Computed values

[r²SCAN+SOC] tetragonal Zr4TiHfSi4 (space group P4/m, #83): average volume per atom = 18 Å^3/atom
[r²SCAN] rhombohedral AlMgAg2Sc4 (space group R-3m, #166), +2.25% strain applied along the [11-20] axis: c = 23.96 Å, density = 4.439 g/cm³, avg. NN distance r_NN = 2.927 Å, minimum first-shell coordination distance d_min of Ag = 2.903 Å, maximum distance from Ag to its first-shell neighbors = 3.595 Å, avg. transverse strain ε_T = -0.631 %